Calculated properties

Crystal, Case, Method, Remark, Result
Mo(acac)3(ads) → Mo(CH3C(O)CC(CH3)O)(acac)2(ads) + H(ads) on Zn-precovered Mo(110) (14.3 Zn/nm²), "1.75 nm² cell, acac: acetylacetonate", r²SCAN+rVV10//rev-vdW-DF2, the same calculation in rev-vdW-DF2 missed its lab check on clean surfaces' barriers, "forward barrier E_a,fwd, referenced to the adsorbed reactant 2.10 eV; E_TS − E(gas-phase reactant) 1.31 eV"
HfNCl3(ads) → HfCl3(ads) + N(ads) on HfN(100) (Hf/N termination), -, optB88-vdW//rev-vdW-DF2, "the same calculation in rev-vdW-DF2 missed its lab check; the saddle has no imaginary mode on a rigid slab; the barrier may be too low, as DFT didn't follow the whole path", "forward barrier E_a,fwd, referenced to the adsorbed reactant 3.76 eV"
elementary step Al(CH3)2Cl* → Al(CH3)2* + Cl* on RuAl(100) (Al termination) with CH3 pre-adsorbed at 6.5 per nm², supercell area of 1.07 nm², rev-vdW-DF2, "this method missed its lab check on clean surfaces' barriers; an adsorbed state may be short-lived; the saddle has no imaginary mode on a rigid slab; the layer rearranges into a higher form than its reference, and a lower one may exist", "forward barrier E_a,fwd, referenced to the adsorbed reactant 1.06 eV"
reaction SiH3CH3* → SiH2CH3* + H* on Si-terminated MnP-type RhSi(011) (axes b < a < c) precovered with 4.4 PF3 per nm², supercell area of 1.58 nm², rev-vdW-DF2, this method missed its lab check on clean surfaces' barriers, "forward barrier E_a,fwd, referenced to the adsorbed reactant 0.10 eV; transition-state energy relative to the separately adsorbed products 0.56 eV"
AlI3* dissociation to AlI2* and I* on the Al/Co-terminated CoAl(110) surface at a preadsorbed CO coverage of 6.6 nm⁻², supercell area of 0.91 nm², optB88-vdW//rev-vdW-DF2, "the same calculation in rev-vdW-DF2 missed its lab check on clean surfaces' barriers; the saddle has no imaginary mode on a rigid slab; the layer rearranges into a higher form than its reference, and a lower one may exist", "forward barrier E_a,fwd, referenced to the adsorbed reactant 0.64 eV; E_TS − E(gas-phase reactant) -0.87 eV"
CCHCHCC(ads) → CHCHC(ads) + C2(ads) on mixed-terminated (Si/Ti) Ti5Si3(0001), -, r²SCAN+rVV10//rev-vdW-DF2, "the same calculation in rev-vdW-DF2 missed its lab check; run without spin, with rev-vdW-DF2's change with spin added; the program warned about an electronic state", "forward barrier E_a,fwd, referenced to the adsorbed reactant 1.08 eV"
"decomposition CH3C(CH2)CH2* → CH2CCH2* + CH3* on CuAl(001) in its η2 phase (Al/Cu-terminated, axes b < c < a)", -, RPBE//rev-vdW-DF2, -, "forward barrier E_a,fwd, referenced to the adsorbed reactant 1.92 eV"
reaction Ir(acac)(CO)2* → Ir(acac)(CO)* + CO* on Ir(211) precovered with 7.7 CO per nm², "1.82 nm² cell, acac: acetylacetonate", r²SCAN+rVV10//rev-vdW-DF2, the same calculation in rev-vdW-DF2 missed its lab check on clean surfaces' barriers; an adsorbed state may be short-lived; it may split as it lands, "forward barrier E_a,fwd, referenced to the adsorbed reactant 0.02 eV"
the reaction Rh(C2H4)2(acac)* → Rh(CH3C(O)CHC(CH2)O)(C2H4)2* + H* on Rh(111) precovered with 5.1 C2H5 per nm², "1.57 nm² cell, acac: acetylacetonate", optB88-vdW//rev-vdW-DF2, "the same calculation in rev-vdW-DF2 missed its lab check on clean surfaces' barriers; the barrier may be too high, as the path starts above the reactants' lowest state", "forward barrier E_a,fwd, referenced to the adsorbed reactant 1.56 eV; E_TS − E(gas-phase reactant) 0.59 eV"
bond cleavage in adsorbed SiH3Br yielding SiH2Br* + H* on the Mo/Si termination of tetragonal MoSi2(110), -, optB88-vdW//rev-vdW-DF2, the same calculation in rev-vdW-DF2 missed its lab check; it probably has a faster way to split; the saddle is mainly another motion than the bond's breaking; further bonds break past the saddle, "forward barrier E_a,fwd, referenced to the adsorbed reactant 0.54 eV; E_TS − E(gas-phase reactant) -1.16 eV"
fragmentation Ta(NH3)F5(a) → TaF5(a) + NH3(a) on (10-11)-oriented ε-TaN with nitrogen termination, -, rev-vdW-DF2, this method missed its lab check, "forward barrier E_a,fwd, referenced to the adsorbed reactant 0.87 eV"
"splitting of CH3N(CH3)CHCH2* into N(CH3)2* and CH2CH* on the (010) face of NiSi terminated by nickel and silicon (b the shortest axis, c the longest)", -, rev-vdW-DF2, this method missed its lab check, "forward barrier E_a,fwd, referenced to the adsorbed reactant 0.90 eV; E_TS − E(gas-phase reactant) -1.15 eV"